When titanium substituting for indium near the interface of amorphous HfO2 on amorphous In2O3 (3.0 Å into the amorphous In2O3 from interface 1) is calculated with r²SCAN (remark: one site in one model; the glass itself may hold the carrier; the same calculation in HSE06 missed its lab check), the +3/+1 trap level above the valence band edge of amorphous In2O3 is 0.56 eV.

We ran scalar-relativistic r2SCAN on a neutral C atom interacting with a neutral Hg atom in vacuum (lowest electronic state found, classical scattering by the repulsive part of the potential, by centre-of-mass energy) (remark: not checked against measurements) and found that its diffusion cross section at 100 eV is 2.84 Å², its diffusion cross section at 300 eV is 1.70 Å², its diffusion cross section at 1000 eV is 0.856 Å² and its diffusion cross section at 3000 eV is 0.397 Å².

When the reaction Si-O + H2 → Si-H + H-O of one molecule with one Si-O bond in borophosphosilicate glass with three B and two P to 14 Si (modelled as Si28B6P4O75) (at one 1.61 Å bond picked as typical, with the attacked Si bonded to 4 O, and the leaving O to 2 Si at an angle of 137° to the bond) is calculated with PBE0-D3(BJ) on r2SCAN+rVV10 geometries (remark: the same calculation in r2SCAN+rVV10 missed its lab check on reaction energies; the glass is a bond-switching model), the ΔE_rxn (vs. free molecule + empty glass, negative = favourable) is 1.32 eV.

We ran harmonic transition-state theory on rev-vdW-DF2 on WO(OH)Cl2* → WOCl2* + OH* on Si-terminated tetragonal WSi2(112) (remark: this method missed its lab check on barriers; the surface itself rearranges) and found that its log10 of the forward rate constant in s⁻¹ at 200 °C is 12.3, its log10 of the forward rate constant in s⁻¹ at 300 °C is 12.5, its log10 of the forward rate constant in s⁻¹ at 400 °C is 12.6 and its log10 of the reverse rate constant in s⁻¹ at 300 °C, per site at unit coverages is 6.0.

When HfCl4 adsorbed on a full inhibitor layer of trimethoxy(propyl)silane (bound by Si(nPr)(OMe)3 + H* → SiC5H13O2* + CH4O; 2.5 per nm²), less one molecule per cell, on amorphous HfO2 with 6.7 OH per nm² (1.19 nm² cell, gas at 10 Pa) is calculated with transition-state theory on rev-vdW-DF2//r2SCAN+rVV10 (remark: not checked against measurements; one patch of a glass that a learned potential made; with estimated vibrations), the log10 of the equilibrium fractional coverage by the intact molecule at 250 °C, ignoring reactions is -0.2.

We ran r2SCAN-D4//PBE0-D3(BJ) on the gas-phase reaction Ba(hfac)2 → Ba(hfac) + hfac (hfac: hexafluoroacetylacetonato) (remark: not checked against measurements) and found that its bond dissociation enthalpy (BDE) at 298 K is 452.3 kJ mol⁻¹.

We ran HSE06 on the Ga_Ba defect in tetragonal BaO3Ti (P4mm, #99) (remark: the perfect host is probably unstable at 0 K) and found that its d_min(Ga–O), q = +1 is 1.89 Å, its off-centre displacement of the Ga atom at charge +1 is 1.33 Å, its d_min(Ga–O), q = -1 is 2.43 Å and its off-centre displacement of the Ga atom at charge -1 is 0.39 Å.

We ran r2SCAN+rVV10 on a freestanding (101)-oriented tetragonal ZrO2 (P42/nmc) thin film with a thickness of 5 cation layers (indexed on a 3.6 × 3.6 × 5.2 Å cell, with 1 × (O replaced by 2 Cl) on each face per 45 Å² cell) (remark: not checked against measurements) and found that its surface formation energy (mean of both faces, relative to the crystal and free HCl and H2O at 0 K) is 0.7 J m-2, its relative energy (references: monoclinic P21/c bulk, free HCl and free H2O, 0 K) is 250.4 meV per cation, its polymorph energy of the bulk from which the slab was cut, measured from the monoclinic (P21/c) bulk is 60.9 meV per cation, its energy of the exchange reaction between the bare film and HCl, evolving H2O, per O replaced by 2 Cl (negative if exothermic) is -2.251 eV, its size of the vacuum-level shift from one face to the other is 0.00 eV and its ionisation potential shift relative to the clean slab (measured from the bulk valence band maximum, averaged over the two faces) is 1.11 eV.

When a free-standing 1.47 nm thick (110) film of AlRh (Pm-3m, #221) (7 atomic layers) is calculated with PBEsol on rescaled r2SCAN geometries (remark: not checked against measurements), the formation energy per atom relative to the parent bulk crystal at 0 K is 0.226 eV per atom and the excess energy normalized by the nominal surface area at 0 K is 2.03 J m-2.

When gaseous AsCl2(SMe) (name: dichloro(methanethiolato)arsine) is calculated with binary-encounter-Bethe (BEB) theory on Hartree-Fock orbitals with an ωB97M-V threshold (remark: not checked against measurements), the electron collisional ionisation rate coefficient in a Maxwellian plasma with kT_e = 2 eV is 4.1e-16 m³/s, the electron collisional ionisation rate coefficient in a Maxwellian plasma with kT_e = 3 eV is 3.4e-15 m³/s, the electron collisional ionisation rate coefficient in a Maxwellian plasma with kT_e = 5 eV is 2.3e-14 m³/s and the electron collisional ionisation rate coefficient in a Maxwellian plasma with kT_e = 10 eV is 1.2e-13 m³/s.

When the Σ19 (331)[1-10] symmetric tilt grain boundary in fcc Ir is calculated with PBEsol (remark: the same calculation in r2SCAN missed its lab check), the GB energy is 1.562 J m-2.

We ran PBE0-D3(BJ)//ωB97X-D3(BJ) on the gas-phase reaction MoH2Cp2 + SiF(OSiH3)3 → MoHCp2F + SiH(OSiH3)3 (second reactant: a molecular model of a fluoride; surface modeled: silica) (remark: not checked against measurements) and found that its Δ‡H at 298 K (singlet PES, referenced to separated reactants) is 174.8 kJ mol⁻¹.

We ran r2SCAN+rVV10//rev-vdW-DF2 on the bond scission of adsorbed CH3O that gives HCHO* and H* on copper (111) (remark: the same calculation in rev-vdW-DF2 missed its lab check) and found that its activation energy (E_a) relative to the adsorbed reactant state is 1.33 eV.

When Er-doped tetragonal (P42/nmc) Hf0.5Zr0.5O2 with Er on 18.8% of cation sites and compensating vacancies on 4.69% of O sites (stress-free, one quasi-random Hf13Zr13Er6O61 cell) is calculated with r2SCAN+rVV10 (remark: the tetragonal cell is distorted, and is tetragonal only on average; nearer to cubic than to tetragonal), the density is 8.449 g/cm^3 and the effective polar phonon frequency is 256 cm-1.

We ran scalar-relativistic Hartree-Fock on a neutral K atom interacting with a neutral Lu atom in vacuum (lowest electronic state found, spin-unrestricted) (remark: unlike r2SCAN's) and found that its number of excess majority-spin electrons at a distance of 1 Å is 6, its number of excess majority-spin electrons at a distance of 1.1 Å is 6, its number of excess majority-spin electrons at a distance of 1.2 Å is 2, its number of excess majority-spin electrons at a distance of 1.3 Å is 2 and its number of excess majority-spin electrons at a distance of 1.4 Å is 2.

When P substituting for Ru at the Σ5 (310)[001] symmetric tilt grain boundary in CsCl-type RuAl (one solute atom per 0.84 nm²) is calculated with RPBE (remark: not checked against measurements), the ΔW_sep per solute atom (Rice-Wang), solute at the most stable site of either fracture surface, negative for embrittlement is -1.54 eV.